DFT results

We ran LDA+U on Cs2ThI6 (Fm-3m, cubic) and found that its electron effective mass is 0.93 m_e. When wurtzite-stannite copper cadmium germanium sulfide (uniaxially strained by -1.6% along [001]) is calculated with DFT (r2SCAN), the electron effective mass is 0.15 m_e.